Task: estimate the GGA-PBE result for Nb2V2CN3 [Cmmm] (remark: doubtful: it includes the strain energy of another functional's geometry).
Answer: formation energy -0.85 eV per atom

Q: What does GGA-PBE give for tetragonal Y4Pd4GaBi [P4/m]?
A: The formation energy is -0.86 eV per atom.

Task: estimate the GGA-PBEsol result for CSiO4 [I-4] (remark: doubtful: it includes the strain energy of another functional's geometry).
Answer: formation energy -1.87 eV per atom

Q: What does PET-OMat-S (machine-learned potential) give for tetragonal W2Nb2C3 [I4/mmm]?
A: The formation energy is -0.20 eV per atom.